Calculated properties

compound, case, functional, remark, isotropic ²⁹Si hyperfine coupling a [MHz], axial ²⁹Si hyperfine coupling b (A∥ = a + 2b) [MHz]
diamond cubic silicon, "boron on a lattice site complexed with aluminum on a lattice site, charge -1, spin 1/2, about C3v symmetry, nucleus: Si with 3 Si at 2.34 to 2.37 Å and 1 Al at 2.46 Å, 3.99 Å from the atom with the most spin, mean of 3 alike", r²SCAN on HSE06 geometries, probably depends on the cell's size; the isotropic part lacks core polarization, -4.61, -2.13
4H-silicon carbide, "interstitial nitrogen complexed with interstitial nitrogen, 4H polytype, charge +1, spin 1/2, about C1 symmetry, nucleus: Si with 4 C at 1.85 to 1.90 Å, 2.77 Å from the atom with the most spin", PBEsol on HSE06 geometries, this charge is never the stable one; the isotropic part lacks core polarization, -99.0, -12.6
β-silicon nitride, "interstitial tantalum, charge +3, spin 1, about S6 symmetry, nucleus: Si with 4 N at 1.73 to 1.75 Å, 5.77 Å from the atom with the most spin, mean of 6 alike", PBEsol on HSE06 geometries, the isotropic part lacks core polarization, -0.60, -0.10
low quartz (silica), "silicon monovacancy complexed with a phosphorus-for-silicon substitution, charge 0, spin 1/2, about C1 symmetry, nucleus: Si with 4 O at 1.60 to 1.61 Å, 4.16 Å from the atom with the most spin", DD-PBE0 on HSE06 geometries, the isotropic part lacks core polarization, -0.46, -0.24